## ordered In0.5Ga0.5S [#31]
r2SCAN+rVV10 results
calculated Eg^dir: 2.24 eV

## InGa2S4 [#1]
HSE results
calculated Eg^dir: 3.32 eV
calculated Eg (with SOC): 2.97 eV

## CdBe2Se3 [#43]
HSE results
calculated Eg^dir: 3.38 eV
calculated Eg (with SOC): 3.27 eV

## ZrTiN2S [#186]
HSE results
calculated Eg^dir: 1.92 eV
calculated Eg (with SOC): 0.86 eV
density: 5.01 g cm⁻³
energy above the convex hull of competing phases: 70 meV/atom

## B2AsP [I-42d]
HSE results
calculated Eg^dir: 2.04 eV
calculated Eg (with SOC): 1.81 eV

## Ac2SbAs [R-3m]
HSE results
calculated Eg^dir: 0.58 eV
calculated Eg (with SOC): 0.00 eV

## chalcopyrite Ga2AsP [I-42d]
HSE results
calculated Eg^dir: 2.05 eV
experimental value: GaP0.5As0.5 (alloy, F-43m): smallest direct gap 2.04 eV (polycrystal, 1e+17 carriers per cm³, 300 K, electroreflectance)

## α-BeO
HSE results
calculated Eg^dir: 9.52 eV
experimental value: band gap 10.59 eV (wurtzite)

## Li3Pt(OH)S2 [Immm]
HSE results
calculated Eg^dir: 3.01 eV

## NaLi3V4O12 [#5]
HSE results
calculated Eg^dir: 4.72 eV

## BaTeO2F4 [P1]
HSE results
calculated Eg^dir: 4.56 eV
calculated Eg (with SOC): 4.57 eV

## layered hexagonal MgMoN2
r2SCAN+rVV10 results
calculated Eg^dir: 1.79 eV